Q: What does ωB97M-V/SMD//B3LYP-D4 give for the third intermediate in the aqueous cleavage of the Ge-N bond of GeF3-NHGe(OH)3 (a cluster model of the oxidised surface of a nitride of Ge) by OH⁻ (3 further explicit waters, etchant at 1 mol/L, associative path; at this point: adduct)?
A: The Ge-N Wiberg bond order (bond to the leaving group) is 0.66, the intrinsic atomic orbital charge on the central Ge is 1.75 e and the intrinsic atomic orbital charge on the leaving N is -1.08 e.

Task: estimate the ωB97M-V/SMD//B3LYP-D4 result for the fourth intermediate in the aqueous cleavage of the Ge-N bond of GeF3-NH2 (a cluster model of the oxidised surface of a nitride of Ge) by F⁻ (3 further explicit waters, etchant at 1 mol/L, associative path; at this point: adduct).
Answer: Ge-N Wiberg bond order (bond to the leaving group) 0.48, intrinsic atomic orbital charge on the central Ge 1.82 e, intrinsic atomic orbital charge on the leaving N -0.74 e and Ge-O Wiberg bond order (new bond) 0.64

Q: What does ωB97M-V/SMD//B3LYP-D4 give for the second transition state in the aqueous cleavage of the Ge-N bond of Ge(OH)3-NHGeH3 (a cluster model of germanium oxynitride) by H2O2 (keeping its O-O bond) (3 further explicit waters, etchant at 1 mol/L, associative path; at this point: Ge-O forms and 3 H transfers)?
A: The Ge-N Wiberg bond order (bond to the leaving group) is 0.46, the intrinsic atomic orbital charge on the central Ge is 1.64 e, the intrinsic atomic orbital charge on the leaving N is -0.85 e and the Ge-O Wiberg bond order (forming bond) is 0.44.

Task: estimate the ωB97M-V/SMD//B3LYP-D4 result for the third intermediate in the aqueous cleavage of the Ge-N bond of GeF3-NH2 (a cluster model of the oxidised surface of a nitride of Ge) by OH⁻ (3 further explicit waters, etchant at 1 mol/L, associative path; at this point: adduct).
Answer: Ge-N Wiberg bond order (bond to the leaving group) 0.44, intrinsic atomic orbital charge on the central Ge 1.78 e and intrinsic atomic orbital charge on the leaving N -0.75 e